Computed values

Ge, Cr interstitial defect ($\mathrm{Cr_{i}}$), 1 × 10^20 defects per cm^3, each with charge +1 and 5 unpaired electrons, no phonon scattering by free carriers
functional: r²SCAN + T-matrix and Boltzmann transport
remark: this method missed its lab check on dopants that give free carriers; leaves out scattering by the defect's spin or reorientation
lattice thermal conductivity κ$_{L}$ at 300 K for a boundary mean free path of 20 nm: 6.65 W/m·K
lattice thermal conductivity κ$_{L}$ at 300 K for a boundary mean free path of 100 nm: 12.5 W/m·K
lattice thermal conductivity κ$_{L}$ at 300 K for a boundary mean free path of 1000 nm: 20.9 W/m·K

corundum-type Ga$_{2}$O$_{3}$, Mn on the Ga site (MnGa), 1 × 10^20 defects per cm^3, each with charge +1 and 3 unpaired electrons, no phonon scattering by free carriers
functional: PBEsol (partly with r²SCAN force constants) + T-matrix and Boltzmann transport
remark: the same calculation in r2SCAN missed its lab check on dopants that give free carriers; the defect's scattering is probably a little low; leaves out scattering by the defect's spin or reorientation
κ$_{lat}$ perpendicular to c at 300 K: 14.5 W/m·K
κ$_{ph}$(300 K) along c: 15.1 W/m·K

GaN, Cl interstitial defect ($\mathrm{Cl_{i}}$), defect charge +1, concentration 1e20 cm⁻³, carrier-phonon scattering not included
functional: PBEsol (partly with r²SCAN force constants) + T-matrix and Boltzmann transport
remark: the same calculation in r2SCAN missed its lab check on dopants that give free carriers; the defect's scattering is probably a little low
κ$_{lat}$ perpendicular to c at 300 K: 73.5 W/m·K
κ$_{ph}$(300 K) along c: 67.6 W/m·K

wurtzite AlN (space group P63mc), interstitial Au, charge +1, no free-carrier scattering, 1e20 defects/cm³, averaged over directions
functional: r²SCAN + T-matrix and Boltzmann transport
remark: this method missed its lab check on dopants that give free carriers; the defect's scattering is probably a little low; rough, as an atom is too loosely held to be harmonic
lattice thermal conductivity κ$_{L}$ at 300 K for a boundary mean free path of 20 nm: 24.6 W/m·K
lattice thermal conductivity κ$_{L}$ at 300 K for a boundary mean free path of 100 nm: 45.0 W/m·K
lattice thermal conductivity κ$_{L}$ at 300 K for a boundary mean free path of 1000 nm: 63.0 W/m·K